Calculated properties

According to r²SCAN, orthorhombic vanadium pentoxide (Pmmn) (biaxially strained by -1.5% in the (100) plane) has a strain energy per atom of 2.154 meV per atom and an average in-plane stress (σxx + σyy)/2 (tensile > 0) of -1.876 GPa.
At the PBEsol level, LiC2O2 (C2/m) (biaxially strained by -1% in the (010) plane) shows a strain energy per atom of 0.673 meV per atom and an average in-plane stress (σxx + σyy)/2 (tensile > 0) of -0.985 GPa.
At the r²SCAN level, RbPtO6I (P312) (+1.6% equibiaxial strain in (11-20), other strain components zero) shows a strain energy per atom of 3.390 meV per atom and an average in-plane stress (σxx + σyy)/2 (tensile > 0) of 1.980 GPa.
At the PBEsol level, Si2CGe (I-42d) (biaxially strained by -2.25% in the (001) plane) shows a strain energy per atom of 11.65 meV per atom and an average in-plane stress (σxx + σyy)/2 (tensile > 0) of -5.706 GPa.
According to PBEsol, L12 Au3Cu (biaxially strained by -2% in the (110) plane) has a strain energy per atom of 6.289 meV per atom and an average in-plane stress (σxx + σyy)/2 (tensile > 0) of -3.374 GPa.
At the SG4 level, L12 Pd3Sn (Pm-3m) (-0.75% biaxial strain in the (111) plane) shows a strain energy per atom of 1.736 meV per atom and an average in-plane stress (σxx + σyy)/2 (tensile > 0) of -2.454 GPa.
According to PET-OMat-S (machine-learned potential), Mg3ZnO4 (C2/m) (biaxially strained by -1.6% in the (010) plane) has a strain energy per atom of 5.454 meV per atom and an average in-plane stress (σxx + σyy)/2 (tensile > 0) of -5.756 GPa.
According to r²SCAN, Ga2O3 (Pbcn) (-2% uniaxial strain along [001]) has a strain energy per atom of 3.690 meV per atom and a uniaxial tensile stress (negative in compression) of -6.369 GPa.
According to TM, MgZnTe2 (P-4m2) (uniaxial ε_[001] = +2.4%, ε⊥ = 0) has a strain energy per atom of 3.349 meV per atom and a uniaxial tensile stress (negative in compression) of 1.558 GPa.
At the LDA level, CsVOBrCl3 (P1) (-1% biaxial strain in the (100) plane) shows a strain energy per atom of 0.352 meV per atom and an average in-plane stress (σxx + σyy)/2 (tensile > 0) of -0.228 GPa.
At the TM level, AlBN2 (P-4m2) (biaxially strained by +1.5% in the (110) plane) shows a strain energy per atom of 4.784 meV per atom and an average in-plane stress (σxx + σyy)/2 (tensile > 0) of 6.446 GPa.
At the SevenNet-0+D3(BJ) (machine-learned potential) level, Ba2Sr2P2O (I4/mmm) (+2% biaxial strain in the (001) plane, other dimensions held) shows a strain energy per atom of 7.855 meV per atom and an average in-plane stress (σxx + σyy)/2 (tensile > 0) of 2.213 GPa.
At the MACE-MPA-0+D3(BJ) (machine-learned potential) level, In2Ga3P3As2 (R3m) (+1.5% biaxial strain in the (11-20) plane) shows a strain energy per atom of 4.383 meV per atom and an average in-plane stress (σxx + σyy)/2 (tensile > 0) of 1.967 GPa.
According to r2SCAN+rVV10, tin monosulfide (SnS) (Cmc2_1) (biaxially strained by -4.5% in the (001) plane) has a strain energy per atom of 20.88 meV per atom and an average in-plane stress (σxx + σyy)/2 (tensile > 0) of -3.103 GPa.
According to r²SCAN, BaMgAg2V2O8 (P-3) (+2.25% uniaxial strain along [1-100]) has a strain energy per atom of 2.163 meV per atom and a uniaxial tensile stress (negative in compression) of 2.260 GPa.
According to PBEsol, Ca4AsP11 (P1) (+2% equibiaxial strain in (100), other strain components zero) has a strain energy per atom of 4.666 meV per atom and an average in-plane stress (σxx + σyy)/2 (tensile > 0) of 1.696 GPa.
According to MACE-MPA-0 (machine-learned potential), CdBe3S3Se (Pmm2) (uniaxial ε_[100] = +3%, ε⊥ = 0) has a strain energy per atom of 6.294 meV per atom and a uniaxial tensile stress (negative in compression) of 3.712 GPa.
According to r²SCAN, B4PAsSb2 (Amm2) (biaxially strained by -0.75% in the (010) plane) has a strain energy per atom of 1.814 meV per atom and an average in-plane stress (σxx + σyy)/2 (tensile > 0) of -2.484 GPa.
According to PET-OMAD-S+D3(BJ) (machine-learned potential), MgCdHg2Se4 (I-42m) (uniaxial strain ε = -0.8% along [100]) has a strain energy per atom of 0.089 meV per atom and a uniaxial tensile stress (negative in compression) of -0.141 GPa.
At the SevenNet-l3i5+D3(BJ) (machine-learned potential) level, rutile germanium dioxide (P4_2/mnm) ([001], [110] shear strain component = +4.5%) shows a strain energy per atom of 8.287 meV per atom and a shear stress σs of 6.187 GPa.
At the r2SCAN+D4 level, CdSiPBi (I212121) (+1.2% uniaxial strain along [010]) shows a strain energy per atom of 0.617 meV per atom and a uniaxial tensile stress (negative in compression) of 0.626 GPa.
At the PBEsol0 level, Ga5N3As2 (R3m) (+2% equibiaxial strain in (10-10), other strain components zero) shows a strain energy per atom of 11.21 meV per atom and an average in-plane stress (σxx + σyy)/2 (tensile > 0) of 5.838 GPa.
According to PET-OMAD-S (machine-learned potential), YScAlN3 (P3m1) (+0.8% uniaxial strain along [1-100]) has a strain energy per atom of 0.615 meV per atom and a uniaxial tensile stress (negative in compression) of 2.149 GPa.
According to SevenNet-l3i5 (machine-learned potential), Ti6O (P-31m) (-2% biaxial strain in the (11-20) plane) has a strain energy per atom of 7.633 meV per atom and an average in-plane stress (σxx + σyy)/2 (tensile > 0) of -3.978 GPa.
According to r²SCAN, Ge4RuP4 (P1) (+3% equibiaxial strain in (001), other strain components zero) has a strain energy per atom of 26.00 meV per atom and an average in-plane stress (σxx + σyy)/2 (tensile > 0) of 7.113 GPa.
At the PBEsol level, M'-yttrium tantalate (P2/c) (biaxially strained by -0.5% in the (010) plane) shows a strain energy per atom of 0.667 meV per atom and an average in-plane stress (σxx + σyy)/2 (tensile > 0) of -1.785 GPa.
At the r²SCAN level, Al5P2AsSb2 (R3m) (biaxially strained by -3% in the (0001) plane) shows a strain energy per atom of 22.31 meV per atom and an average in-plane stress (σxx + σyy)/2 (tensile > 0) of -5.103 GPa.
According to SCAN+rVV10, Cs2MgI2Cl2 (I4/mmm) (uniaxial strain ε = -0.75% along [100]) has a strain energy per atom of 0.179 meV per atom and a uniaxial tensile stress (negative in compression) of -0.176 GPa.
At the GFN1-xTB (tight binding) level, wurtzite aluminum arsenide (P6_3mc) (uniaxial ε_[0001] = +2.4%, ε⊥ = 0) shows a strain energy per atom of 5.009 meV per atom and a uniaxial tensile stress (negative in compression) of 3.011 GPa.
According to r2SCAN+D3(BJ), 1T-HfS2 (P-3m1) (-4.5% uniaxial strain along [11-20], other dimensions held) has a strain energy per atom of 24.39 meV per atom and a uniaxial tensile stress (negative in compression) of -8.006 GPa.
At the LDA level, löllingite-type ruthenium diarsenide (uniaxial ε_[001] = +3%, ε⊥ = 0) shows a strain energy per atom of 11.57 meV per atom and a uniaxial tensile stress (negative in compression) of 7.667 GPa.
According to PET-MAD-S 1.6 (machine-learned potential), PbCdSn2Se4 (P2/m) (uniaxial strain ε = -0.75% along [100]) has a strain energy per atom of 0.246 meV per atom and a uniaxial tensile stress (negative in compression) of -0.389 GPa.